{"compound": "SiO₂/Si₃N₄", "system": "N atom (bonded to 4 Si at 1.82 to 1.89 Å; 4.4 Å from the defect's centre; 1.7 Å into the amorphous Si3N4 from the interface) at an O vacancy (charge +2; 1.4 Å into the amorphous SiO2 from the interface) in a stack", "method": "HSE06 hybrid DFT", "remark": "one small model of the interface", "intrinsic-atomic-orbital (IAO) charge of N (ground state) [e]": -1.07}
{"compound": "Si3N4 on GaN(1-100)", "system": "N atom (bonded to 3 Si at 1.75 to 1.79 Å; 4.7 Å into the amorphous Si3N4 from the interface) in a stack", "method": "HSE06 hybrid DFT", "remark": "one small model of the interface", "intrinsic-atomic-orbital (IAO) charge of N (ground state) [e]": -1.08}